1. monoclinic rhodium diarsenide (space group P2$_{1}$/c), temperature: 300: r²SCAN+rVV10 maximum directional lattice thermal conductivity at room temperature from the Boltzmann transport equation with r2SCAN 32.60 W m⁻¹ K⁻¹, average lattice thermal conductivity κ$_{L}$ at room temperature without isotope scattering (Boltzmann transport equation, r2SCAN) 30.35 W m⁻¹ K⁻¹, 4-phonon to total scattering rate ratio for heat-carrying modes (phonon BTE, r2SCAN, 300 K) 4.4 %, phonon MFP at 50% of cumulative κ$_{L}$ at room temperature from the Boltzmann transport equation with r2SCAN 86.7 nm, κ$_{lat}$ along the a axis at room temperature from the phonon Boltzmann equation in r2SCAN 28.82 W m⁻¹ K⁻¹, phonon thermal conductivity along b at room temperature from r²SCAN Boltzmann transport calculations 32.60 W m⁻¹ K⁻¹
2. rock-salt titanium mononitride (space group Fm$\bar{3}$m), temperature: 300, grain: 5: DFT-r2SCAN (remark: without scattering by electrons; metallic, and in good metals electrons carry most of the heat; the lattice part leaves out scattering by electrons, so may be too high) maximum directional lattice thermal conductivity at room temperature from the Boltzmann transport equation with r2SCAN 90.20 W m⁻¹ K⁻¹, average lattice thermal conductivity κ$_{L}$ at room temperature without isotope scattering (Boltzmann transport equation, r2SCAN) 126.27 W m⁻¹ K⁻¹, κ$_{lat}$ along the a axis at room temperature from the phonon Boltzmann equation in r2SCAN 90.20 W m⁻¹ K⁻¹, phonon thermal conductivity along b at room temperature from r²SCAN Boltzmann transport calculations 90.20 W m⁻¹ K⁻¹, phonon thermal conductivity along the c axis at room temperature from r2SCAN Boltzmann transport calculations 90.20 W m⁻¹ K⁻¹; vs experiment: thermal conductivity 29.1 W/(m K) (fcc), thermal conductivity 29.3 W/(m K)
3. rhombohedral Ac$_{6}$IrO$_{12}$ (space group R$\bar{3}$), temperature: 300: DFT-r2SCAN (remark: without scattering by spins) maximum directional lattice thermal conductivity at room temperature from the Boltzmann transport equation with r2SCAN 3.75 W m⁻¹ K⁻¹, average lattice thermal conductivity κ$_{L}$ at room temperature without isotope scattering (Boltzmann transport equation, r2SCAN) 3.39 W m⁻¹ K⁻¹, κ$_{lat}$ along the a axis at room temperature from the phonon Boltzmann equation in r2SCAN 3.21 W m⁻¹ K⁻¹, phonon thermal conductivity along b at room temperature from r²SCAN Boltzmann transport calculations 3.21 W m⁻¹ K⁻¹, phonon thermal conductivity along the c axis at room temperature from r2SCAN Boltzmann transport calculations 3.75 W m⁻¹ K⁻¹
4. tetragonal AgCuZnSnTe$_{4}$ (space group I$\bar{4}$), temperature: 300: r²SCAN+rVV10 maximum directional lattice thermal conductivity at room temperature from the Boltzmann transport equation with r2SCAN 3.54 W m⁻¹ K⁻¹, average lattice thermal conductivity κ$_{L}$ at room temperature without isotope scattering (Boltzmann transport equation, r2SCAN) 3.41 W m⁻¹ K⁻¹, 4-phonon to total scattering rate ratio for heat-carrying modes (phonon BTE, r2SCAN, 300 K) 20.8 %, phonon MFP at 50% of cumulative κ$_{L}$ at room temperature from the Boltzmann transport equation with r2SCAN 89.7 nm, κ$_{lat}$ along the a axis at room temperature from the phonon Boltzmann equation in r2SCAN 3.54 W m⁻¹ K⁻¹, phonon thermal conductivity along b at room temperature from r²SCAN Boltzmann transport calculations 3.54 W m⁻¹ K⁻¹
5. cubic ZrPdSn (space group F$\bar{4}$3m), temperature: 300: r²SCAN+rVV10 maximum directional lattice thermal conductivity at room temperature from the Boltzmann transport equation with r2SCAN 15.91 W m⁻¹ K⁻¹, average lattice thermal conductivity κ$_{L}$ at room temperature without isotope scattering (Boltzmann transport equation, r2SCAN) 17.13 W m⁻¹ K⁻¹, 4-phonon to total scattering rate ratio for heat-carrying modes (phonon BTE, r2SCAN, 300 K) 5.0 %, phonon MFP at 50% of cumulative κ$_{L}$ at room temperature from the Boltzmann transport equation with r2SCAN 47.2 nm, κ$_{lat}$ along the a axis at room temperature from the phonon Boltzmann equation in r2SCAN 15.91 W m⁻¹ K⁻¹, phonon thermal conductivity along b at room temperature from r²SCAN Boltzmann transport calculations 15.91 W m⁻¹ K⁻¹
6. hexagonal SrCuP (space group P6$_{3}$/mmc), temperature: 300: DFT-r2SCAN (remark: without scattering by electrons) maximum directional lattice thermal conductivity at room temperature from the Boltzmann transport equation with r2SCAN 7.18 W m⁻¹ K⁻¹, average lattice thermal conductivity κ$_{L}$ at room temperature without isotope scattering (Boltzmann transport equation, r2SCAN) 7.13 W m⁻¹ K⁻¹, κ$_{lat}$ along the a axis at room temperature from the phonon Boltzmann equation in r2SCAN 7.18 W m⁻¹ K⁻¹, phonon thermal conductivity along b at room temperature from r²SCAN Boltzmann transport calculations 7.18 W m⁻¹ K⁻¹, phonon thermal conductivity along the c axis at room temperature from r2SCAN Boltzmann transport calculations 6.64 W m⁻¹ K⁻¹
7. ilmenite cobalt(II) titanate, temperature: 300: DFT-r2SCAN (remark: without scattering by spins) maximum directional lattice thermal conductivity at room temperature from the Boltzmann transport equation with r2SCAN 9.02 W m⁻¹ K⁻¹, average lattice thermal conductivity κ$_{L}$ at room temperature without isotope scattering (Boltzmann transport equation, r2SCAN) 9.03 W m⁻¹ K⁻¹, κ$_{lat}$ along the a axis at room temperature from the phonon Boltzmann equation in r2SCAN 9.02 W m⁻¹ K⁻¹, phonon thermal conductivity along b at room temperature from r²SCAN Boltzmann transport calculations 9.02 W m⁻¹ K⁻¹, phonon thermal conductivity along the c axis at room temperature from r2SCAN Boltzmann transport calculations 9.01 W m⁻¹ K⁻¹
8. monoclinic Y$_{5}$GaSe$_{5}$ (space group C2/m), temperature: 300: DFT-r2SCAN (remark: without scattering by electrons; metallic, and in good metals electrons carry most of the heat; the lattice part leaves out scattering by electrons, so may be too high) maximum directional lattice thermal conductivity at room temperature from the Boltzmann transport equation with r2SCAN 9.25 W m⁻¹ K⁻¹, average lattice thermal conductivity κ$_{L}$ at room temperature without isotope scattering (Boltzmann transport equation, r2SCAN) 7.38 W m⁻¹ K⁻¹, κ$_{lat}$ along the a axis at room temperature from the phonon Boltzmann equation in r2SCAN 5.79 W m⁻¹ K⁻¹, phonon thermal conductivity along b at room temperature from r²SCAN Boltzmann transport calculations 9.25 W m⁻¹ K⁻¹, phonon thermal conductivity along the c axis at room temperature from r2SCAN Boltzmann transport calculations 6.32 W m⁻¹ K⁻¹